Simulation summary

Formula & Symmetry & System & Functional & Integrated spin density summed over all Hf sites [electrons] & Integrated spin density summed over all Nb sites [electrons] & Integrated spin density summed over all O sites [electrons] \\
\hline
monoclinic HfO2 & P21/c & point defect Nb_{Hf}, Q = -1, S = 1, ~C1 & PBEsol on HSE06 geometries & 0.20 & 1.31 & 0.49 \\